Computed values

GeSi<sub>2</sub>N<sub>4</sub> in Pm, monoclinic, +2% biaxial strain in the (001) plane | HSE06@PBE | theoretical E<sub>g</sub> (direct): 4.833 eV